First-principles data

At the GGA-PBEsol level, tetragonal Zr-In-Al compound Zr₂InAl in #123 shows a cell volume per atom of 20.0 A^3/atom. According to r²SCAN, Sb3Se2 in R-3m (-2.4% biaxial strain in the (0001) plane) has a cell volume per atom of 28.0 A^3/atom. According to rVV10, TiPt2Se4Te2 in P-3m1 has a cell volume per atom of 24.0 A^3/atom. At the GFN1-xTB (tight binding) level, rhombohedral AlB₄N₅ in #160 (+1% biaxial strain in the (0001) plane) shows a cell volume per atom of 7.0 A^3/atom. At the GGA-PBEsol level, rhombohedral NaScSe₂ (sodium scandium selenide) in #160 shows a cell volume per atom of 22.8 A^3/atom. At the GGA-PBEsol level, trigonal Ga₃AlN₂P₂ in #156 (+0.75% uniaxial strain along [11-20]) shows a cell volume per atom of 15.5 A^3/atom. At the vdW-DF3-opt1 level, tetragonal GaAlNAs in #115 shows a cell volume per atom of 16.1 A^3/atom. At the r²SCAN level, tetragonal Sr-Zr-Ni compound SrZrNi₂ in #123 shows a cell volume per atom of 19.7 A^3/atom. According to AM05, HfNiSi in P4/nmm has a cell volume per atom of 14.4 A^3/atom. According to r²SCAN, Ag2Cu4AsPS8 in Pm has a cell volume per atom of 19.0 A^3/atom. At the PET-OMat-S (machine-learned potential) level, tetragonal CdSnGe₂P₄ in #82 shows a cell volume per atom of 24.2 A^3/atom. According to GGA-PBEsol, orthorhombic Al₄CS₄ in #36 has a cell volume per atom of 19.6 A^3/atom.